DFT results

WC-type NbN, +4.5% shear deformation between [0001] and [11-20]; DFT-HSE06; average DOS within approximately ±0.2 eV of the Fermi level 0.027 states/eV per atom
trigonal Fe5Ge (P-3m1); DFT-PBEsol; average DOS within approximately ±0.2 eV of the Fermi level 0.820 states/eV per atom; near-EF spin polarization -23.09 %; largest local spin magnetic moment μ_spin 2.366 μ_B; E_MAE (easy axis > 0) -0.012 meV/atom; MAE density (easy axis if positive) -0.178 MJ/m³; orbital magnetic moment μL of the most magnetic species 0.041 μ_B